[DFT (r2SCAN)] magnesium fluorosilicate [R-3, rhombohedral]: electron effective mass = 0.56 m_0
[r²SCAN+D3(BJ)] ordered In₀.₂Ga₀.₈Sb [Imm2, orthorhombic] (remark: doubtful: the gap is so narrow that the bands may be inverted): electron effective mass = 0.02 m_0
[DFT-PBEsol] scheelite LuNbO4 [I41/a] (remark: doubtful): electron effective mass = 2.11 m_0
[DFT-PBEsol] PbZn₂SeTe₂ [Cm, monoclinic]: electron effective mass = 0.51 m_0
[TM] Zn2GeSiN4 [I-42m]: electron effective mass = 0.24 m_0
[DFT-PBEsol] CdZn3O4 [P-43m] (remark: doubtful: the gap is so narrow that the bands may be inverted): electron effective mass = 0.06 m_0
[DFT (r2SCAN)] InSbO3 [R3m]: electron effective mass = 0.47 m_0
[hybrid DFT (HSE06)] ScInSe₂ [P6₃/mmc, hexagonal]: electron effective mass = 0.37 m_0
[BEEF-vdW] MgZn₂Se₃ [P-4m2, tetragonal]: electron effective mass = 0.13 m_0
[SG4] SiPtO₄ [I4₁md, tetragonal]: electron effective mass = 0.53 m_0
[TASK] Ca₂C₃ [Pnnm, orthorhombic] (remark: doubtful): electron effective mass = 0.75 m_0
[DFT (r2SCAN)] CdZn2S3 [I-4m2], +2.25% biaxial strain in the (001) plane: electron effective mass = 0.18 m_0
[optB88-vdW] ordered Sc₀.₅In₀.₅N [R-3m, rhombohedral]: electron effective mass = 0.40 m_0
[MVS] yttrium niobate [P2₁/c, monoclinic] (remark: doubtful): electron effective mass = 0.72 m_0
[MGGAC] ordered ZnGa₁.₅Al₀.₅O₄ [R-3m, rhombohedral]: electron effective mass = 0.29 m_0
[DFT (r2SCAN)] NaGaSeTe [I212121]: electron effective mass = 0.23 m_0